* ordered Sn₀.₇₅Ge₀.₂₅O₂ [Pmmm], neutral oxygen-site vacancy (site 1 of 4), 24-atom simulation cell, with respect to the elemental phases: LDA (remark: doubtful: it includes the strain energy of another functional's geometry) defect formation enthalpy ΔHf 4.38 eV